DFT results

At the transition-state theory on rev-vdW-DF2//r2SCAN+rVV10 level, the reaction O-H* + MoCl5 → O-MoCl4* + HCl at a full inhibitor layer of (dimethylamino)dimethyl(octyl)silane (bound by SiMe2(nOct)(NMe2) + H* → SiC10H23* + C2H7N; 2.7 per nm²), less one molecule per cell, on amorphous Al2O3 with 7.2 OH per nm² (1.11 nm² cell, gas at 10 Pa) (remark: not checked against measurements; energies may be too low, as the slab itself rearranged; one patch of a glass that a learned potential made; the slab has a lower form; with estimated vibrations) shows a Arrhenius activation energy of the reaction from the adsorbed state (400 °C) of 0.79 eV, a log10 of the rate constant of the reaction from the adsorbed state in s⁻¹ (400 °C) of 5.1, a log10 of the reverse rate constant in s⁻¹ (400 °C) of 9.3 and a log10 of the reaction probability per collision (400 °C) of -6.9. According to transition-state theory on rev-vdW-DF2//r2SCAN+rVV10, the reaction Si-H* + HfCl4 → Si-Cl* + HfHCl3 on SiO₂(101) in the α-cristobalite phase functionalized with Si-H groups at 4.9 nm⁻² (1.63 nm² cell, gas at 10 Pa) (remark: this method missed its lab check on sticking probabilities) has a Arrhenius activation energy of the reaction from the adsorbed state (250 °C) of 1.10 eV, a log10 of the rate constant of the reaction from the adsorbed state in s⁻¹ (250 °C) of 1.1, a log10 of the reverse rate constant in s⁻¹ (250 °C) of 11.0 and a log10 of the reaction probability per collision (250 °C) of -13.0. According to transition-state theory on r2SCAN+rVV10, the reaction toluidine → C7H8N* + H* (by C-H scission; toluidine = p-toluidine) on clean Ru(0001) surface (1.01 nm² cell, gas at 10 Pa) (remark: this method missed its lab check on sticking probabilities) has a Arrhenius activation energy of the reaction from the adsorbed state (250 °C) of 0.72 eV, a log10 of the prefactor of the reaction from the adsorbed state in s⁻¹ (250 °C) of 13.2, a log10 of the rate constant of the reaction from the adsorbed state in s⁻¹ (250 °C) of 6.2, a log10 of the reverse rate constant in s⁻¹ (250 °C) of 6.3 and a log10 of the reaction probability per collision (250 °C) of 0.0. At the transition-state theory on rev-vdW-DF2//r2SCAN+rVV10 level, the reaction N-H* + HfCl4 → N-HfCl3* + HCl at a full inhibitor layer of methanesulfonic acid (bound by MeSO3H + NH2* → CH3SO3* + NH3; 3.4 per nm²), less one molecule per cell, on amorphous Si₃N₄ with 4.3×10¹⁴ cm⁻² NH₂ and 4.3×10¹⁴ cm⁻² NH (1.16 nm² cell, gas at 10 Pa) (remark: not checked against measurements; an unconfirmed saddle; its edge-sharing tetrahedra may be unusually reactive; one patch of a glass that a learned potential made; the slab has a lower form; with estimated vibrations) shows a Arrhenius activation energy of the reaction from the adsorbed state (250 °C) of 1.25 eV, a log10 of the rate constant of the reaction from the adsorbed state in s⁻¹ (250 °C) of 1.0, a log10 of the reverse rate constant in s⁻¹ (250 °C) of 8.5 and a log10 of the reaction probability per collision (250 °C) of -6.9. According to transition-state theory on r2SCAN+rVV10, the reaction HfCl4 → HfCl3* + Cl* on clean TiN(100) (1.16 nm² cell, gas at 10 Pa) (remark: this method missed its lab check on sticking probabilities) has a Arrhenius activation energy of the reaction from the adsorbed state (250 °C) of 1.63 eV, a log10 of the prefactor of the reaction from the adsorbed state in s⁻¹ (250 °C) of 13.5, a log10 of the rate constant of the reaction from the adsorbed state in s⁻¹ (250 °C) of -2.2, a log10 of the reverse rate constant in s⁻¹ (250 °C) of 11.2 and a log10 of the forward rate per site in s⁻¹, ignoring the reverse reaction (250 °C) of -2.2. At the transition-state theory on optB88-vdW//r2SCAN+rVV10 level, the reaction Ru(tmm)(CO)3 → C7H5O3Ru* + H* (by C-H scission; Ru(tmm)(CO)3 = tricarbonyl(trimethylenemethane)ruthenium) on clean W(110) surface (1.13 nm² cell, gas at 10 Pa) (remark: r2SCAN+rVV10 missed its lab check on sticking probabilities; the adsorbed molecule has a nearly broken bond) shows a Arrhenius activation energy of the reaction from the adsorbed state (250 °C) of 0.27 eV and a log10 of the rate constant of the reaction from the adsorbed state in s⁻¹ (250 °C) of 10.9. According to transition-state theory on rev-vdW-DF2//r2SCAN+rVV10, the reaction [C4H9S]* + HfCpCl3 → Cl* + [C4H9S]Hf(C5H5)Cl2 (HfCpCl3 = trichloro(cyclopentadienyl)hafnium) at a full inhibitor layer of butanethiol (bound by BuSH → C4H9S* + ½ H2; 6.1 per nm²) on clean Cu(111) surface (1.48 nm² cell, gas at 10 Pa) (remark: not checked against measurements; a surface atom is drawn up, over an unknown barrier; an inhibitor lifts off the surface, over an unknown barrier; from a constrained structure, not a true saddle; with estimated vibrations) has a Arrhenius activation energy of the reaction from the adsorbed state (250 °C) of 3.07 eV, a log10 of the rate constant of the reaction from the adsorbed state in s⁻¹ (250 °C) of -16.9 and a log10 of the reaction probability per collision (250 °C) of -32.4. According to transition-state theory on r2SCAN+rVV10, the reaction SiH2(NEt2)2 → SiH(NEt2)2* + H* (SiH2(NEt2)2 = bis(diethylamino)silane) at a full inhibitor layer of aniline (bound by aniline → C6H6N* + ½ H2; 2.6 per nm²), less one molecule per cell, on clean Mo(110) surface (1.54 nm² cell, gas at 10 Pa) (remark: not checked against measurements; with estimated vibrations) has a Arrhenius activation energy of the reaction from the adsorbed state (250 °C) of 0.23 eV, a log10 of the prefactor of the reaction from the adsorbed state in s⁻¹ (250 °C) of 13.1, a log10 of the rate constant of the reaction from the adsorbed state in s⁻¹ (250 °C) of 10.8, a log10 of the reverse rate constant in s⁻¹ (250 °C) of 10.4 and a log10 of the reaction probability per collision (250 °C) of 0.0. At the transition-state theory on ωB97M-V//r2SCAN+rVV10 level, the reaction C3H7Cl2OSi* + H2O → C3H8Cl2OSi + OH* at a full inhibitor layer of trichloro(propyl)silane (bound by Si(nPr)Cl3 + H* → SiC3H7Cl2* + HCl; 2.5 per nm²) on amorphous HfO2 with 6.7 OH per nm² (1.19 nm² cell, gas at 10 Pa) (remark: r2SCAN+rVV10 missed its lab check on layers' densities and losses; one patch of a glass that a learned potential made) shows a Arrhenius activation energy of the reaction from the adsorbed state (250 °C) of 1.09 eV, a log10 of the rate constant of the reaction from the adsorbed state in s⁻¹ (250 °C) of 1.1, a log10 of the reverse rate constant in s⁻¹ (250 °C) of 10.5, a Arrhenius activation energy of desorption of the gaseous product (250 °C) of 0.78 eV, a log10 of the rate constant of desorption of the gaseous product in s⁻¹ (250 °C) of 11.1 and a log10 of the reaction probability per collision (250 °C) of -8.3.